Simulation summary

VSn3S8 (space group R-3m); HSE; max. atomic spin moment ms: 1.243 Bohr magnetons
Ce₂Fe₂O₃S₂ (space group I4/mmm, tetragonal); HSE (remark: doubtful); max. atomic spin moment ms: 3.499 Bohr magnetons
Sc₂Co₁₂P₇ (space group P6̄, hexagonal); HSE (remark: doubtful: the cells may be in different spin or electronic states, so their differences needn't come from the stated change); max. atomic spin moment ms: 1.670 Bohr magnetons
Hf₆Fe₅Co (space group Immm, orthorhombic), (001) face, 13.2 Å thick; GGA-PBEsol (remark: doubtful); max. atomic spin moment ms: 0.441 Bohr magnetons
VSi₂O₆ (space group C2/c, monoclinic), (001) face, 5.0 Å thick; HSE; max. atomic spin moment ms: 0.823 Bohr magnetons
K₃ReC₄N₄O₂ (space group P1̄, triclinic), neutral N(C) (site 1 of 2), 28 atoms/cell; HSE (remark: doubtful: the result may have an error that comes from the set-up or the analysis); max. atomic spin moment ms: 0.145 Bohr magnetons
ZnMoO4 (space group P2/c), Re substituting for Zn, 1 in 4; GGA-PBEsol (remark: doubtful: differences from other cells or methods may come from unequal k-meshes, smearings or other settings); max. atomic spin moment ms: 0.238 Bohr magnetons
CmO₂ (space group Fm3̄m, cubic); r²SCAN; max. atomic spin moment ms: 5.938 Bohr magnetons
Sr₂CaWN₄ (space group Pmn2₁, orthorhombic), neutral V(N) (site 1 of 3), 32 atoms/cell; GGA-PBEsol (remark: doubtful: the result may have an error that comes from the set-up or the analysis); max. atomic spin moment ms: 0.031 Bohr magnetons
Mn₂Cr₃AlS₈ (space group R3̄m, rhombohedral); r2SCAN+rVV10; max. atomic spin moment ms: 4.268 Bohr magnetons
NiWO₄ (space group P2₁/c, monoclinic), (010) face, 9.3 Å thick; r²SCAN; max. atomic spin moment ms: 1.670 Bohr magnetons
ordered In₀.₂₅Al₀.₇₅P₀.₇₅As₀.₂₅ (space group Pmm2, orthorhombic), neutral V(Al) (site 3 of 3), 32 atoms/cell; GGA-PBEsol; max. atomic spin moment ms: 0.152 Bohr magnetons